DFT results

reaction CH₃* + O* → CH₂* + OH* on the Ir(100) surface | r2SCAN+rVV10//rev-vdW-DF2 (remark: the same calculation in rev-vdW-DF2 missed its lab check; a lower minimum lies just before the saddle) | transition-state energy relative to the separately adsorbed reactants: 0.83 eV